Computed values

With r²SCAN+rVV10, we obtain for an unsupported (011) nanosheet comprising 7 cationic layers of orthorhombic Pbcn-HfO2 (orientation given in the axes of a 4.9 × 5.7 × 5.2 Å cell, both faces clean) (remark: not checked against measurements) a CN_eff (cation layer 1 from the surface, two-face average) of 4.5, a CN_eff (cation layer 2 from the surface, two-face average) of 5.6, a CN_eff (cation layer 3 from the surface, two-face average) of 5.9 and a CN_eff (cation layer 4 from the surface, two-face average) of 5.8.
Calculations on a free-standing (111) film of 8 cation layers cut from monoclinic (P21/c) Hf0.5Zr0.5O2 (Hf and Zr in alternate planes, bare) with r²SCAN+rVV10 (remark: not checked against measurements) yield a CN_eff (cation layer 1 from the surface, two-face average) of 5.55, a CN_eff (cation layer 2 from the surface, two-face average) of 6.7, a CN_eff (cation layer 3 from the surface, two-face average) of 6.7 and a CN_eff (cation layer 4 from the surface, two-face average) of 6.7.
With r²SCAN+rVV10, we obtain for a free-standing (001) film of 8 cation layers cut from polar orthorhombic (Pca21) ZrO2 (polar axis c, with 1 × (F⁻ added on the positive face and O replaced by F on the negative face) per 27 Å² cell) (remark: not checked against measurements) an effective coordination number in cation layer 1, counted from the positively polarized surface of 5.4, an effective coordination number in cation layer 2, counted from the positively polarized surface of 6.9, an effective coordination number in cation layer 3, counted from the positively polarized surface of 6.8, an effective coordination number in cation layer 4, counted from the positively polarized surface of 6.8, an effective coordination number in cation layer 5, counted from the positively polarized surface of 6.8 and an effective coordination number in cation layer 6, counted from the positively polarized surface of 6.8.